Simulation summary

Formula & Method & Remark & Q (formation + migration) [eV] \\
\hline
Nb diffusion in Ru (bulk) & RPBE & the same calculation in r2SCAN missed its lab check & 4.72 \\